At the rVV10 level, NbW2MoS8 (space group P3m1) shows an elastic constant C33 of 59.21 GPa, an elastic constant C44 of 11.72 GPa and a Poisson's ratio (Hill average) of 0.257.
At the r2SCAN level, Co1 Si2 V5 (space group P-4m2) shows a volume of 12 Å³/atom.
According to PET-OMat-S (machine-learned potential), InGa2Se4 (space group P-42m) (-1.2% biaxial strain in the (100) plane) has a volume of 29 Å³/atom.
At the HSE06 level, La3 N2 Sn1 (space group I4/mmm) (external pressure of 1 GPa) shows a density of states within about 0.2 eV of the Fermi level of 0.341 states/eV per atom.
According to PBEsol, Au2 Hf1 K2 Te4 (space group C222) (remark: without LO-TO splitting) has a top optical phonon of 196 cm-1.
According to EAM (force field), Au1 Fe1 Pd2 (space group R-3m) (remark: without LO-TO splitting) has a top optical phonon of 232 cm-1.
At the r2SCAN level, Al1 Cr5 Ga1 Mo1 (space group Pmm2) (+2.4% biaxial strain parallel to (001), zero out-of-plane strain) shows a mean distance to the nearest neighbour of 2.359 Å, a shortest distance from Al to its first shell of neighbours of 2.604 Å and a longest distance from Al to its first shell of neighbours of 2.662 Å.
At the PBEsol+SOC level, Fe1 In1 Nb1 Ru1 (space group F-43m) (+3% equibiaxial strain in (001)) shows a density of states within about 0.2 eV of the Fermi level of 0.327 states/eV per atom and a mean Fermi velocity of 1.932 10⁵ m/s.